Simulation summary

r2SCAN predicts that the point defect Sr(Ac) in AcBiK2Se4 (space group #10) (1 in 4) has a substitution energy of 2.23 eV.

r2SCAN predicts that the point defect P(O) (site 2 of 2) in Ca2MgO3 (space group #71) (1 in 15) has a substitution energy of 7.05 eV.

r2SCAN gives the point defect Ru(Fe) in FeIrPtV (space group #47) (1 in 8) (remark: doubtful) a substitution energy of 0.38 eV.

r2SCAN gives the point defect S(Br) (next to 3 Na and 3 Sn) in a sheet of Br3NaSn (1 in 12) a substitution energy of 1.81 eV.

OFR2 gives the point defect Cl(Se) (site 2 of 2) in Sb2Se3Sn6Te (space group #2) (1 in 9) (remark: doubtful: it includes the strain energy of another functional's geometry) a substitution energy of -0.49 eV.

PET-OMAD-S (machine-learned potential) predicts that the point defect Ga(Al) in AlAu (space group #63) (1 in 12) has a substitution energy of 0.45 eV.

r2SCAN predicts that the point defect Y(Yb) (9-fold site) in Ag3Yb5 (space group #69) (1 in 20) (remark: doubtful: it includes the strain energy of another functional's geometry) has a substitution energy of 0.37 eV.

HSE06 predicts that the point defect Pd(Ni) in Al9Ni2Sr (space group #191) (1 in 12) has a substitution energy of -0.22 eV.

PET-OMat-S+D3(BJ) (machine-learned potential) predicts that the point defect Te(S) (site 3 of 3) in Ag2GeS3SeSr (space group #1) (1 in 12) has a substitution energy of 1.05 eV.

HSE06 gives Zn substituting for Cu in CuInSSe (space group I212121) (1 in 8) a substitution energy of 0.50 eV.

r2SCAN predicts that the point defect Ag(Pd) in A15 PdV3 (1 in 8) has a substitution energy of 1.74 eV.

optB88-vdW gives the point defect Sb(Mg) in C3Mg2 (space group #12) (1 in 24) (remark: doubtful: it includes the strain energy of another functional's geometry) a substitution energy of 4.63 eV.